Simulation summary

MS-PBEl predicts that La2AlNiO6 (No. 12) (remark: doubtful: it includes the strain energy of another functional's geometry) has an energy relative to the composition-weighted average of LaNiO3 and LaAlO3 in their Imma forms of 24.21 meV per atom.